With DFT (r2SCAN), we obtain for monoclinic SrRh2(SeO3)4 (space group P2/m) an average Bader volume per Sr atom of 17.1 Å³, an average Bader volume per Rh atom of 12.0 Å³, an average Bader volume per Se atom of 14.3 Å³ and an average Bader volume per O atom of 13.8 Å³.
With r2SCAN+U, we obtain for CaNiCrO(PO4)2 (space group Pnma) a hole effective density of states (Nv) at 300 K of 1.6e+20 per cm³, a separation of the two highest valence bands in the VBM spin channel of 0.00 eV and an E_VBM − E_VBM(opposite spin) of 0.38 eV.
With DFT (r2SCAN), we obtain for tetragonal intermetallic YIr4Sn6 (space group I-42m) a N(EF) with SOC of 0.31 per eV per atom.
With DFT (r2SCAN), we obtain for tetragonal intermetallic La2Ni4IrSn3 (space group P-4m2) a maximum ρλ over the transport axes of 43.1 ×10⁻¹⁶ Ω m² and a transport spin polarization Pt of 29 %.